Simulation summary

Formula, Symmetry, Theory, Result
cubic MgMn3C, Pm-3m, DFT-PBE, V/N 12 Å³ per atom
1T-MnSe2, -, DFT-r2SCAN, calculated band gap Eg 0.0 eV
Mn2OS, P-4m2, DFT-PBE, ρ 4.21 g/cc; energy relative to the most stable decomposition products 2 meV/atom; cohesive energy of the solid 4.51 eV atom⁻¹
hexagonal LuPd2Al, P6_3/mmc, DFT-r2SCAN, V/N 18 Å³ per atom